Relaxed structures from a DFT study of Nb on Pt's site at the 1/2⟨110⟩ 60° dislocation in Pt (Fm-3m)

They can include metastable forms and reference structures, such as a clean host or a free molecule. Learned potentials proposed many of the starting structures, and made any amorphous part.

The defect in the dipole's cell (NbPt629), relaxed in PBEsol with the first 429 atoms held:
630
Lattice="42.2779 0 -0.6929 1.1936 27.1104 0.6847 0 0 8.3149" pbc="T T T"
Pt 24.826 0.915 -0.37
Pt 19.886 1.14 -0.294
Pt 26.504 3.087 -0.287
Pt 14.929 1.365 -0.198
Pt 28.166 5.28 -0.194
Pt 23.306 5.441 -0.23
Pt 25.012 7.633 -0.173
Pt 39.349 7.726 -0.17
Pt 31.406 2.979 -0.138
Pt 41.211 3.319 -0.053
Pt 33.006 5.25 -0.098
Pt 37.839 5.403 -0.083
Pt 29.799 7.508 -0.136
Pt 34.577 7.553 -0.115
Pt 26.667 9.852 -0.117
Pt 36.293 3.096 -0.031
Pt 23.578 12.271 -0.046
Pt 20.491 14.74 0.061
Pt 22.11 16.962 0.119
Pt 6.497 8.136 0.16
Pt 23.827 19.183 0.162
Pt 19.104 19.406 0.208
Pt 20.867 21.591 0.25
Pt 3.283 10.302 0.276
Pt 22.611 23.738 0.27
Pt 24.325 25.874 0.278
Pt 1.832 7.935 0.397
Pt 19.376 26.111 0.375
Pt 3.902 3.552 0.641
Pt 0.425 5.613 0.55
Pt 2.385 1.282 0.67
Pt 5.384 5.79 0.67
Pt 7.409 1.505 0.841
Pt 27.291 0.828 1.023
Pt 22.359 1.022 1.047
Pt 17.409 1.259 1.143
Pt 24.053 3.176 1.091
Pt 12.444 1.446 1.191
Pt 28.954 3.017 1.151
Pt 19.124 3.394 1.151
Pt 9.064 3.68 1.159
Pt 30.59 5.237 1.244
Pt 25.738 5.352 1.16
Pt 20.866 5.542 1.173
Pt 15.929 5.752 1.247
Pt 27.405 7.556 1.227
Pt 22.625 7.728 1.214
Pt 41.734 7.829 1.162
Pt 33.849 3.011 1.324
Pt 14.135 3.605 1.255
Pt 35.419 5.313 1.308
Pt 40.266 5.507 1.277
Pt 10.762 5.854 1.346
Pt 32.19 7.507 1.269
Pt 36.963 7.631 1.253
Pt 17.899 7.949 1.26
Pt 13.284 8.148 1.343
Pt 29.034 9.793 1.27
Pt 24.306 9.941 1.27
Pt 19.616 10.17 1.302
Pt 25.925 12.167 1.324
Pt 42.171 1.156 1.377
Pt 38.747 3.204 1.353
Pt 8.763 8.133 1.436
Pt 14.958 10.408 1.369
Pt 21.236 12.392 1.36
Pt 16.558 12.638 1.411
Pt 22.828 14.614 1.423
Pt 2.049 26.11 1.411
Pt 7.009 26.345 1.436
Pt 10.299 10.499 1.458
Pt 11.866 12.784 1.473
Pt 18.149 14.861 1.467
Pt 13.451 15.044 1.499
Pt 8.742 15.061 1.545
Pt 19.773 17.083 1.526
Pt 15.062 17.283 1.539
Pt 10.327 17.362 1.539
Pt 7.154 19.589 1.536
Pt 3.893 21.74 1.505
Pt 8.726 21.892 1.52
Pt 5.439 24.047 1.453
Pt 5.625 10.413 1.583
Pt 7.17 12.741 1.56
Pt 4.032 14.919 1.631
Pt 5.595 17.263 1.58
Pt 21.477 19.298 1.577
Pt 16.719 19.502 1.596
Pt 11.931 19.631 1.558
Pt 23.322 21.483 1.603
Pt 13.566 21.857 1.617
Pt 25.098 23.625 1.606
Pt 10.327 24.161 1.561
Pt 4.186 8.041 1.68
Pt 0.937 10.184 1.742
Pt 2.468 12.557 1.679
Pt 18.426 21.693 1.653
Pt 20.14 23.853 1.695
Pt 15.229 24.049 1.711
Pt 21.849 25.993 1.715
Pt 11.971 26.372 1.709
Pt 16.908 26.219 1.792
Pt 2.878 5.714 1.933
Pt 1.406 3.435 2.005
Pt 4.893 1.414 2.082
Pt 6.46 3.672 2.175
Pt 24.826 0.915 2.402
Pt 19.886 1.14 2.478
Pt 9.943 1.492 2.474
Pt 26.504 3.087 2.484
Pt 21.594 3.28 2.498
Pt 23.306 5.441 2.541
Pt 14.929 1.365 2.573
Pt 31.406 2.979 2.634
Pt 16.637 3.508 2.587
Pt 28.166 5.28 2.577
Pt 18.411 5.65 2.59
Pt 8.079 5.824 2.644
Pt 29.799 7.508 2.636
Pt 25.012 7.633 2.599
Pt 39.349 7.726 2.602
Pt 20.252 7.835 2.617
Pt 36.293 3.096 2.741
Pt 41.211 3.319 2.719
Pt 11.615 3.668 2.662
Pt 33.006 5.25 2.674
Pt 37.839 5.403 2.688
Pt 13.394 5.828 2.683
Pt 34.577 7.553 2.657
Pt 15.576 8.061 2.684
Pt 26.667 9.852 2.654
Pt 21.955 10.049 2.667
Pt 17.285 10.295 2.717
Pt 23.578 12.271 2.726
Pt 11.017 8.177 2.773
Pt 12.629 10.482 2.798
Pt 18.898 12.518 2.77
Pt 14.214 12.732 2.826
Pt 20.491 14.74 2.833
Pt 2.986 23.939 2.84
Pt 4.534 26.236 2.789
Pt 6.497 8.136 2.932
Pt 7.97 10.47 2.898
Pt 9.519 12.784 2.899
Pt 15.803 14.967 2.87
Pt 11.096 15.078 2.904
Pt 22.11 16.962 2.891
Pt 17.423 17.193 2.923
Pt 7.96 17.331 2.938
Pt 12.695 17.344 2.923
Pt 23.827 19.183 2.934
Pt 4.767 19.512 2.939
Pt 9.541 19.634 2.925
Pt 6.312 21.83 2.886
Pt 11.142 21.902 2.95
Pt 7.883 24.131 2.87
Pt 9.486 26.403 2.935
Pt 3.283 10.302 3.048
Pt 4.817 12.664 3.001
Pt 6.387 15.004 2.968
Pt 19.104 19.406 2.98
Pt 14.325 19.58 2.967
Pt 20.867 21.591 3.021
Pt 15.994 21.783 3.035
Pt 22.611 23.738 3.042
Pt 12.779 24.121 3.044
Pt 24.325 25.874 3.05
Pt 17.681 23.958 3.103
Pt 19.376 26.111 3.147
Pt 1.832 7.935 3.169
Pt 14.443 26.308 3.173
Pt 0.425 5.613 3.322
Pt 2.385 1.282 3.441
Pt 3.902 3.552 3.412
Pt 5.385 5.79 3.442
Pt 7.409 1.505 3.613
Pt 27.291 0.828 3.794
Pt 22.359 1.022 3.818
Pt 17.409 1.259 3.915
Pt 28.954 3.017 3.923
Pt 24.053 3.176 3.863
Pt 19.124 3.394 3.923
Pt 9.064 3.68 3.931
Pt 25.738 5.352 3.931
Pt 20.866 5.543 3.944
Pt 41.734 7.829 3.933
Pt 12.444 1.446 3.963
Pt 14.135 3.605 4.027
Pt 30.59 5.237 4.016
Pt 40.266 5.507 4.048
Pt 15.929 5.752 4.018
Pt 32.19 7.507 4.04
Pt 27.405 7.556 3.998
Pt 36.963 7.631 4.025
Pt 22.625 7.728 3.986
Pt 17.9 7.949 4.032
Pt 29.034 9.793 4.042
Pt 24.306 9.941 4.042
Pt 42.171 1.156 4.149
Pt 33.849 3.011 4.096
Pt 38.747 3.204 4.125
Pt 35.419 5.313 4.079
Pt 10.763 5.854 4.118
Pt 13.284 8.148 4.114
Pt 19.616 10.17 4.074
Pt 14.958 10.408 4.14
Pt 25.925 12.167 4.095
Pt 21.236 12.392 4.132
Pt 8.763 8.133 4.208
Pt 10.299 10.499 4.23
Pt 16.558 12.638 4.183
Pt 11.866 12.784 4.245
Pt 22.828 14.614 4.195
Pt 18.149 14.861 4.239
Pt 5.439 24.047 4.225
Pt 2.049 26.11 4.182
Pt 7.009 26.345 4.208
Pt 7.17 12.741 4.331
Pt 13.451 15.044 4.271
Pt 8.742 15.061 4.316
Pt 19.773 17.083 4.298
Pt 15.062 17.283 4.311
Pt 10.327 17.362 4.311
Pt 21.477 19.298 4.349
Pt 7.153 19.589 4.308
Pt 11.931 19.631 4.33
Pt 3.893 21.74 4.277
Pt 8.726 21.892 4.292
Pt 10.327 24.161 4.332
Pt 5.625 10.413 4.355
Pt 2.468 12.557 4.45
Pt 4.032 14.919 4.403
Pt 5.595 17.263 4.352
Pt 16.719 19.502 4.367
Pt 23.322 21.483 4.375
Pt 18.426 21.693 4.425
Pt 13.566 21.857 4.389
Pt 25.097 23.625 4.377
Pt 4.186 8.041 4.452
Pt 0.937 10.184 4.514
Pt 20.14 23.853 4.467
Pt 15.229 24.049 4.482
Pt 21.849 25.992 4.487
Pt 11.971 26.372 4.48
Pt 16.908 26.219 4.564
Pt 2.878 5.714 4.705
Pt 1.406 3.435 4.777
Pt 4.894 1.414 4.854
Pt 6.46 3.672 4.947
Pt 24.826 0.915 5.174
Pt 19.886 1.14 5.25
Pt 9.943 1.492 5.246
Pt 14.929 1.365 5.345
Pt 26.504 3.087 5.256
Pt 21.594 3.28 5.27
Pt 28.166 5.28 5.349
Pt 23.306 5.441 5.313
Pt 31.406 2.979 5.406
Pt 16.638 3.508 5.359
Pt 11.615 3.668 5.433
Pt 33.006 5.25 5.445
Pt 18.412 5.65 5.362
Pt 8.079 5.824 5.416
Pt 29.799 7.508 5.408
Pt 25.012 7.633 5.37
Pt 34.577 7.553 5.428
Pt 39.349 7.726 5.373
Pt 20.252 7.835 5.389
Pt 26.667 9.852 5.426
Pt 21.955 10.049 5.439
Pt 36.293 3.096 5.513
Pt 41.211 3.319 5.491
Pt 37.839 5.403 5.46
Pt 13.394 5.828 5.455
Pt 15.576 8.061 5.456
Pt 11.017 8.177 5.545
Pt 17.285 10.295 5.489
Pt 23.578 12.271 5.498
Pt 18.898 12.518 5.542
Pt 12.629 10.482 5.569
Pt 14.214 12.732 5.597
Pt 20.491 14.74 5.604
Pt 15.803 14.967 5.641
Pt 2.986 23.939 5.612
Pt 7.883 24.131 5.642
Pt 4.534 26.236 5.56
Pt 6.497 8.136 5.703
Pt 7.97 10.47 5.67
Pt 9.519 12.784 5.67
Pt 6.387 15.004 5.739
Pt 11.096 15.078 5.675
Pt 22.11 16.962 5.663
Pt 17.423 17.193 5.695
Pt 7.96 17.331 5.71
Pt 12.695 17.344 5.695
Pt 23.827 19.183 5.705
Pt 4.767 19.512 5.711
Pt 9.541 19.634 5.697
Pt 14.325 19.58 5.739
Pt 6.312 21.83 5.658
Pt 11.142 21.902 5.722
Pt 9.486 26.403 5.706
Pt 3.283 10.302 5.819
Pt 4.817 12.664 5.772
Pt 19.104 19.406 5.751
Pt 20.867 21.591 5.793
Pt 15.994 21.783 5.807
Pt 22.61 23.738 5.813
Pt 12.779 24.121 5.815
Pt 24.325 25.874 5.822
Pt 1.832 7.935 5.94
Pt 17.68 23.958 5.875
Pt 19.376 26.111 5.919
Pt 14.443 26.308 5.944
Pt 0.425 5.613 6.093
Pt 2.385 1.282 6.213
Pt 3.902 3.552 6.184
Pt 5.385 5.79 6.213
Pt 7.409 1.505 6.384
Pt 27.291 0.828 6.566
Pt 22.359 1.022 6.59
Pt 24.053 3.176 6.634
Pt 17.409 1.259 6.687
Pt 12.444 1.446 6.735
Pt 28.954 3.017 6.695
Pt 19.124 3.394 6.695
Pt 9.064 3.68 6.702
Pt 25.738 5.352 6.703
Pt 20.866 5.543 6.716
Pt 41.734 7.829 6.705
Pt 14.135 3.605 6.798
Pt 30.59 5.237 6.788
Pt 40.266 5.507 6.82
Pt 15.929 5.752 6.79
Pt 32.19 7.507 6.812
Pt 27.405 7.556 6.77
Pt 36.963 7.631 6.797
Pt 22.625 7.728 6.758
Pt 17.9 7.949 6.803
Pt 29.034 9.793 6.814
Pt 24.306 9.941 6.814
Pt 19.616 10.17 6.846
Pt 42.171 1.156 6.921
Pt 33.849 3.011 6.867
Pt 38.747 3.204 6.897
Pt 35.419 5.313 6.851
Pt 10.762 5.854 6.889
Pt 13.284 8.148 6.886
Pt 14.958 10.408 6.912
Pt 25.925 12.167 6.867
Pt 21.236 12.392 6.904
Pt 8.763 8.133 6.98
Pt 10.299 10.499 7.002
Pt 16.558 12.638 6.954
Pt 11.866 12.784 7.017
Pt 22.828 14.614 6.966
Pt 18.149 14.861 7.011
Pt 13.451 15.044 7.042
Pt 3.893 21.74 7.048
Pt 5.439 24.047 6.996
Pt 2.049 26.11 6.954
Pt 7.009 26.345 6.979
Pt 5.625 10.413 7.126
Pt 7.17 12.741 7.103
Pt 8.742 15.061 7.088
Pt 19.773 17.083 7.07
Pt 5.595 17.263 7.123
Pt 15.062 17.283 7.083
Pt 10.327 17.362 7.083
Pt 21.477 19.298 7.12
Pt 16.719 19.502 7.139
Pt 7.153 19.589 7.08
Pt 11.931 19.631 7.101
Pt 23.322 21.483 7.147
Pt 8.726 21.892 7.063
Pt 25.097 23.625 7.149
Pt 10.327 24.161 7.104
Pt 4.186 8.041 7.224
Pt 2.468 12.557 7.222
Pt 4.032 14.919 7.174
Pt 18.426 21.693 7.196
Pt 13.566 21.857 7.16
Pt 20.14 23.853 7.239
Pt 0.937 10.184 7.286
Pt 15.229 24.049 7.254
Pt 21.849 25.992 7.259
Pt 16.908 26.219 7.336
Pt 11.971 26.372 7.252
Pt 1.406 3.435 7.549
Pt 2.878 5.714 7.477
Pt 4.893 1.414 7.625
Pt 6.46 3.672 7.718
Pt 9.943 1.492 8.018
Pt 21.594 3.28 8.042
Pt 16.637 3.508 8.131
Pt 18.411 5.65 8.134
Pt 11.615 3.668 8.205
Pt 8.079 5.824 8.187
Pt 13.393 5.828 8.227
Pt 20.252 7.835 8.16
Pt 15.576 8.061 8.227
Pt 21.955 10.049 8.211
Pt 11.017 8.177 8.317
Pt 17.285 10.295 8.261
Pt 12.629 10.482 8.341
Pt 18.898 12.518 8.314
Pt 4.533 26.236 8.332
Pt 7.97 10.47 8.442
Pt 14.214 12.732 8.369
Pt 9.519 12.784 8.442
Pt 15.803 14.967 8.413
Pt 11.096 15.078 8.447
Pt 6.312 21.83 8.429
Pt 2.986 23.939 8.384
Pt 7.883 24.131 8.414
Pt 4.817 12.664 8.544
Pt 6.387 15.004 8.511
Pt 17.423 17.193 8.467
Pt 7.96 17.331 8.482
Pt 12.695 17.344 8.467
Pt 4.767 19.512 8.483
Pt 9.541 19.634 8.468
Pt 14.325 19.58 8.511
Pt 11.142 21.902 8.493
Pt 9.485 26.403 8.478
Pt 15.994 21.783 8.578
Pt 17.68 23.958 8.647
Pt 12.779 24.121 8.587
Pt 14.443 26.308 8.716
Pt 29.754 0.777 -0.317
Pt 40.86 10.07 -0.259
Pt 42.397 12.438 -0.328
Pt 36.132 9.885 -0.154
Pt 37.693 12.227 -0.196
Pt 39.26 14.573 -0.234
Pt 31.404 9.776 -0.114
Pt 28.278 12.092 -0.073
Pt 32.99 12.086 -0.113
Pt 34.563 14.437 -0.117
Pt 36.105 16.79 -0.127
Pt 34.731 0.792 -0.049
Pt 39.679 1.023 0.017
Pt 29.866 14.348 -0.039
Pt 25.17 14.496 0.014
Pt 31.439 16.634 -0.011
Pt 33.005 18.985 0.014
Pt 26.772 16.726 0.064
Pt 28.451 18.984 0.103
Pt 30.947 21.269 0.119
Pt 36.107 21.341 0.208
Pt 25.808 21.382 0.182
Pt 27.601 23.531 0.19
Pt 32.643 23.483 0.2
Pt 29.286 25.694 0.24
Pt 34.291 25.682 0.418
Pt 37.77 23.535 0.715
Pt 42.788 23.824 0.788
Pt 39.334 25.834 0.754
Pt 41.302 21.526 0.877
Pt 40.047 12.318 1.129
Pt 41.608 14.692 1.078
Pt 39.945 19.196 1.072
Pt 32.238 0.764 1.183
Pt 38.497 9.962 1.187
Pt 35.341 12.148 1.237
Pt 36.91 14.47 1.224
Pt 38.459 16.816 1.186
Pt 33.77 9.815 1.259
Pt 30.636 12.059 1.296
Pt 32.216 14.358 1.313
Pt 33.767 16.678 1.335
Pt 35.287 19.034 1.316
Pt 37.201 0.895 1.404
Pt 27.516 14.402 1.375
Pt 29.101 16.649 1.414
Pt 24.441 16.837 1.48
Pt 30.71 18.946 1.469
Pt 26.151 19.07 1.521
Pt 28.342 21.306 1.537
Pt 33.552 21.306 1.497
Pt 2.393 19.421 1.597
Pt 30.116 23.475 1.555
Pt 26.804 25.77 1.633
Pt 0.88 17.066 1.699
Pt 35.186 23.522 1.726
Pt 31.774 25.673 1.668
Pt 36.83 25.705 2.047
Pt 41.826 25.975 2.132
Pt 38.807 21.405 2.22
Pt 40.294 23.68 2.189
Pt 42.397 12.437 2.443
Pt 42.315 19.313 2.356
Pt 29.753 0.78 2.456
Pt 40.859 10.069 2.514
Pt 39.259 14.566 2.538
Pt 40.807 16.945 2.476
Pt 36.13 9.877 2.619
Pt 37.697 12.197 2.58
Pt 37.575 19.073 2.61
Pt 34.731 0.792 2.723
Pt 31.404 9.778 2.657
Pt 28.28 12.092 2.698
Pt 32.99 12.084 2.66
Pt 29.865 14.349 2.734
Pt 34.563 14.41 2.659
Pt 36.106 16.741 2.662
Pt 39.676 1.021 2.788
Pt 25.169 14.496 2.786
Pt 31.432 16.632 2.762
Pt 26.769 16.722 2.836
Pt 33.008 18.989 2.787
Pt 28.429 18.983 2.879
Pt 30.939 21.275 2.888
Pt 1.468 21.645 2.922
Pt 3.235 17.173 3.017
Pt 25.807 21.38 2.953
Pt 36.136 21.366 2.98
Pt 27.6 23.53 2.962
Pt 32.637 23.486 2.967
Pt 29.284 25.694 3.012
Pt 1.68 14.811 3.084
Pt 34.289 25.69 3.189
Pt 37.766 23.533 3.49
Pt 39.325 25.827 3.525
Pt 41.309 21.523 3.645
Pt 42.788 23.823 3.56
Pt 41.609 14.692 3.848
Pt 39.935 19.197 3.819
Pt 40.048 12.318 3.902
Pt 32.238 0.764 3.957
Pt 33.769 9.815 4.032
Pt 38.497 9.962 3.965
Pt 35.341 12.148 4.013
Pt 36.91 14.478 3.989
Pt 38.456 16.824 3.96
Pt 30.636 12.06 4.07
Pt 27.516 14.402 4.148
Pt 32.217 14.36 4.087
Pt 33.767 16.69 4.098
Pt 37.2 0.894 4.175
Pt 29.102 16.65 4.189
Pt 30.715 18.945 4.208
Pt 35.271 19.078 4.155
Pt 24.442 16.838 4.252
Pt 26.152 19.071 4.297
Pt 28.339 21.307 4.311
Pt 33.548 21.314 4.265
Pt 30.115 23.475 4.33
Pt 2.393 19.42 4.372
Pt 31.772 25.674 4.436
Pt 26.803 25.77 4.405
Pt 0.879 17.065 4.472
Pt 35.171 23.522 4.498
Pt 36.827 25.702 4.82
Pt 41.827 25.978 4.902
Pt 38.834 21.405 4.991
Pt 40.302 23.684 4.96
Pt 42.292 19.315 5.127
Pt 29.755 0.777 5.229
Pt 42.398 12.438 5.215
Pt 40.807 16.951 5.245
Pt 40.86 10.07 5.286
Pt 39.26 14.575 5.307
Pt 31.404 9.776 5.428
Pt 36.132 9.885 5.392
Pt 32.99 12.087 5.432
Pt 37.692 12.228 5.352
Pt 34.563 14.438 5.433
Pt 36.094 16.801 5.447
Pt 37.578 19.086 5.39
Pt 34.731 0.79 5.494
Pt 28.277 12.092 5.469
Pt 29.867 14.348 5.505
Pt 31.442 16.636 5.534
Pt 39.677 1.023 5.56
Pt 25.17 14.497 5.557
Pt 26.772 16.727 5.608
Pt 33.003 19 5.577
Pt 28.453 18.986 5.65
Pt 30.936 21.269 5.659
Pt 25.806 21.382 5.726
Pt 36.155 21.354 5.735
Pt 1.467 21.642 5.695
Pt 27.6 23.531 5.734
Pt 32.64 23.483 5.738
Pt 3.234 17.172 5.789
Pt 29.286 25.694 5.784
Pt 1.679 14.811 5.856
Pt 34.291 25.682 5.962
Pt 37.78 23.535 6.264
Pt 42.79 23.824 6.331
Pt 39.331 25.833 6.296
Pt 41.306 21.527 6.421
Pt 41.608 14.695 6.62
Pt 39.926 19.203 6.603
Pt 32.239 0.762 6.728
Pt 38.496 9.97 6.733
Pt 40.047 12.323 6.672
Pt 38.472 16.822 6.726
Pt 33.77 9.816 6.803
Pt 30.631 12.051 6.84
Pt 35.34 12.16 6.783
Pt 36.907 14.507 6.762
Pt 37.202 0.895 6.947
Pt 27.516 14.403 6.918
Pt 32.213 14.352 6.857
Pt 33.779 16.733 6.875
Nb 35.29 19.113 6.897
Pt 29.105 16.65 6.958
Pt 24.443 16.838 7.023
Pt 30.728 18.945 6.997
Pt 33.538 21.288 7.037
Pt 26.155 19.072 7.066
Pt 2.388 19.42 7.142
Pt 28.34 21.306 7.082
Pt 30.119 23.473 7.101
Pt 0.878 17.068 7.243
Pt 31.778 25.667 7.21
Pt 26.804 25.77 7.177
Pt 35.188 23.523 7.271
Pt 36.833 25.705 7.592
Pt 40.297 23.683 7.734
Pt 41.828 25.977 7.674
Pt 38.807 21.406 7.769
Pt 42.293 19.316 7.898
Pt 40.809 16.949 8.021
Pt 37.585 19.069 8.139
Pt 1.465 21.643 8.467
Pt 1.679 14.812 8.627
Pt 3.235 17.172 8.559
